optB88-vdW//r2SCAN+rVV10 run on clean silicon (100) surface with p(2×2) ordering of buckled dimers, reaction Si2H6 → SiH3* + SiH3*, 1.18 nm² cell (remark: not checked against measurements) finished: reaction energy from the separated reactants to the adsorbed products = -2.48 eV
r2SCAN run on Ba-substituted polar orthorhombic ZrO2 with Ba on 3.12% of cation sites and 1.56% of the O sites vacant to compensate it, (111) film at +2% biaxial strain, one quasi-random Zr31BaO63 cell, uniform polarization reversal with oxygen crossing the cation planes, through Pbcm (remark: the same calculation in r2SCAN+rVV10 missed its lab check; real films switch at far lower fields) finished: intrinsic coercive field from max. dE/dP along the path, forward switching = 15.9 MV/cm, intrinsic coercive field from the maximum slope of the switching path, backward = 14.3 MV/cm
HSE06 (partly with r2SCAN force constants) + T-matrix and Boltzmann transport run on diamond-cubic Ge (space group Fd-3m), Ca substitutional, charge -2, Ca relaxed off the site, like an interstitial beside a vacancy, no free-carrier scattering, 1e20 defects/cm³ (remark: the same calculation in r2SCAN missed its lab check on dopants that give free carriers; from a small supercell, whose images affect the defect strongly) finished: average phonon-defect scattering rate at 0.5 THz due to force-constant changes only = 0.23 ns⁻¹, average phonon-defect scattering rate at 1 THz due to force-constant changes only = 5.4 ns⁻¹, average phonon-defect scattering rate at 1.5 THz due to force-constant changes only = 110 ns⁻¹, average phonon-defect scattering rate at 2 THz due to force-constant changes only = 140 ns⁻¹, average phonon-defect scattering rate at 3 THz due to force-constant changes only = 110 ns⁻¹, average phonon-defect scattering rate at 4 THz due to force-constant changes only = 71 ns⁻¹
transition-state theory on r2SCAN+rVV10 run on hydrogenated amorphous SiC with 42 atomic percent hydrogen (simulated as Si40C44H60), reaction Si-C + HF → Si-F + H-C of one molecule with one Si-C bond, at one 1.9 Å bond picked for a low transition state, with the attacked Si bonded to 4 C, and the leaving C to 4 Si at angles of 84°, 104° and 136° to the bond (remark: not checked against measurements; the glass is a bond-switching model; no tunnelling or back reaction) finished: base-10 logarithm of the ZPE-inclusive rate prefactor in s⁻¹ at 900 °C = 12.0